Within r2SCAN, Au on Al's site in wurtzite AlN [P63mc] (neutral, 2 unpaired electrons) (remark: rough, as its electronic state depends on the k-points) is found to have an off-center displacement of Au of 0.13 Å.
Within r2SCAN, the recoil ejection of Hf from the surface of aminated m-HfO2(001) surface, with 3.8 nm⁻² bridging NH2 and 3.8 nm⁻² bridging OH (outward kick perpendicular to the surface on the Hf atom (5 Hf-O plus 1 Hf-N surface bonds, 2.15 Å below the top atom), 1.06 nm² supercell at 0 K) (remark: not checked against measurements) is found to have an energy required to fully detach neutral Hf without re-optimisation of any atomic positions of 23.49 eV.
Within optB88-vdW//rev-vdW-DF2, the reaction Al(N(CH3)2)(Me-amd)* → Al(N(CH3)2)* + Me-amd* on Al/Ru-terminated RuAl(110) (Me-amd: N,N'-dimethylacetamidinate) (remark: this method puts whole depositions too far uphill) is found to have a ΔrE for separately adsorbed species of 0.44 eV.
A Sn atom occupying a La lattice site in hexagonal lanthanum oxide (net spin moment: 0 μB for charge +1, 1 μB for charge 0, metastable defect configuration for charge 0) was studied in r2SCAN (remark: one charge is never the lowest (negative U)), where its offset ΔQ of the potential energy curve minima for charge states +1 and 0 equals 6.74 amu^½ Å and its largest atomic displacement between the +1 and 0 charge states equals 0.67 Å.
The etch step (*Si)(*SiH)2SiH + H2O2(g) → (*Si)(*SiH)2Si(OH) + H2O(g) (H2O2 replacing H) on H-terminated Si(110) (one H per surface Si atom) (1.25 nm² supercell) was studied in r2SCAN+rVV10, where its ZPE correction to E_ads (before reaction) equals 0.03 eV and its ΔZPE of reaction (isolated reactants to isolated products) equals 0.02 eV.
A surface O atom (bonded to 2 Si, and to Al of the adsorbate; 0.1 Å above the adsorbate-free surface's top heavy atom) beside intact adsorbed AlMe2Cl on fully dehydroxylated α-quartz SiO2(0001) face with surface siloxane bridges (adsorption density 0.70 nm⁻²) was studied in HSE06 ΔSCF on r2SCAN+rVV10 geometries (remark: its lab check passed, but had no case like this), where its O 1s core ionization energy (relative to the vacuum level of the surface with no adsorbate, calibrated using one experimental peak) equals 539.06 eV and its EB(O 1s) − EB(substrate O 1s) equals 0.76 eV.
Within rev-vdW-DF2, a substitutional Co atom in the top layer of Ru(10-10) (remark: its moment differs between functionals, so its structure may too) is found to have a Δm of the slab of 1.4 Bohr magnetons.
Within PBEsol, the band of the Mo-O stretch of O bonded to Mo (one mode per cell) at the reacting site after the step MoO2Cl2 → MoOCl2* + O* on bare Pt(111) (1.1 nm² cell) (remark: not checked against measurements; the product may have lower forms) is found to have an IR band intensity per simulation cell (electric field along the surface normal) of 20 km/mol.